K2TiBrCl5 (I4mm) / SOGGA / formation energy per atom -1.77 eV/atom